Computed values

PET-OMAD-S (machine-learned potential) run on Mo1 Si4 Ta2 Ti1 (Pmm2, #25) finished: softest optical mode frequency at q = 0 (negative if unstable) = 82.47 cm^-1
SevenNet-0+D3(BJ) (machine-learned potential) run on tetradymite-type Sb2SeTe2 (R-3m), +0.75% uniaxial strain along [11-20] finished: softest optical mode frequency at q = 0 (negative if unstable) = 43.25 cm^-1
SevenNet-0 (machine-learned potential) run on Bi2 Sr1 V1 (I4/mmm, #139) finished: softest optical mode frequency at q = 0 (negative if unstable) = 28.35 cm^-1
SevenNet-0 (machine-learned potential) run on Bi2 Nb1 S14 Sb1 Y4 (C2/m, #12) finished: softest optical mode frequency at q = 0 (negative if unstable) = -71.04 cm^-1
vdW-DF-C09 run on BiAs (bismuth arsenide) (R3m, #160), on the lattice of BiSb finished: softest optical mode frequency at q = 0 (negative if unstable) = 90.90 cm^-1
PET-MAD-S 1.6 (machine-learned potential) run on CaF2-type nickel disilicide, +1.5% biaxial strain in the (001) plane finished: softest optical mode frequency at q = 0 (negative if unstable) = 304.7 cm^-1
PBEsol run on SnS (tin(II) sulfide), ultrathin sheet, on the lattice of SnSe finished: softest optical mode frequency at q = 0 (negative if unstable) = 48.69 cm^-1
PBEsol run on wurtzite cadmium sulphide, at 4 GPa finished: softest optical mode frequency at q = 0 (negative if unstable) = 29.48 cm^-1
EAM (force field) run on FeCu (P4/mmm) (remark: doubtful: it relaxed to a cell whose proportions differ from the given one's by over 8%) finished: softest optical mode frequency at q = 0 (negative if unstable) = 86.74 cm^-1
PBE run on GaAlP2 (P3m1), -0.75% uniaxial strain along [11-20] finished: softest optical mode frequency at q = 0 (negative if unstable) = 69.20 cm^-1, average electronic part of the relative permittivity = 9.242, long-wavelength refractive index n_∞ averaged over polarisation directions = 3.040
revPBE+D3(BJ) run on Au1 In1 (P4/mmm, #123), +1% uniaxial strain along [001] finished: softest optical mode frequency at q = 0 (negative if unstable) = 73.26 cm^-1
PBEsol run on purple plague (AuAl2) finished: softest optical mode frequency at q = 0 (negative if unstable) = 230.6 cm^-1
LDA run on BiSbSTe2 (R3m) finished: softest optical mode frequency at q = 0 (negative if unstable) = 49.42 cm^-1
Stillinger-Weber (force field) run on Cd1 Se1 Te2 Zn2 (Cm, #8) finished: softest optical mode frequency at q = 0 (negative if unstable) = 70.26 cm^-1
LDA run on Al1 B2 N3 (P6_3mc, #186), +1% biaxial strain in the (0001) plane, other dimensions held finished: softest optical mode frequency at q = 0 (negative if unstable) = 124.7 cm^-1, average electronic part of the relative permittivity = 4.840
PET-OMat-S (machine-learned potential) run on Ge3 N8 Si3 (C2, #5) finished: softest optical mode frequency at q = 0 (negative if unstable) = 180.6 cm^-1
MACE-MPA-0 (machine-learned potential) run on Al4 Bi1 P2 Sb1 (Pmm2, #25), -2.4% uniaxial strain along [010] finished: softest optical mode frequency at q = 0 (negative if unstable) = 53.08 cm^-1
PBE run on TiS (titanium(II) sulfide) (P6_3/mmc, #194), +2.25% biaxial strain in the (0001) plane, other dimensions held finished: softest optical mode frequency at q = 0 (negative if unstable) = 224.7 cm^-1
PBEsol run on aktashite (Cu6Hg3As4S12), +1.5% uniaxial strain along [0001] finished: softest optical mode frequency at q = 0 (negative if unstable) = 37.07 cm^-1
PBE run on VTe2 (vanadium ditelluride), ultrathin sheet finished: softest optical mode frequency at q = 0 (negative if unstable) = 97.32 cm^-1
r2SCAN run on SrCu2O3 (Cmmm), at 3 GPa finished: softest optical mode frequency at q = 0 (negative if unstable) = 130.3 cm^-1
PET-OMat-S (machine-learned potential) run on Mn1 Ni1 Pd1 Pt1 (Pmmm, #47) finished: softest optical mode frequency at q = 0 (negative if unstable) = 119.7 cm^-1
SevenNet-l3i5 (machine-learned potential) run on Sn2Si3Ge5 (R3m) finished: softest optical mode frequency at q = 0 (negative if unstable) = 36.83 cm^-1
MACE-MPA-0 (machine-learned potential) run on Cu1 Mg3 O4 (Cm, #8) finished: softest optical mode frequency at q = 0 (negative if unstable) = 82.22 cm^-1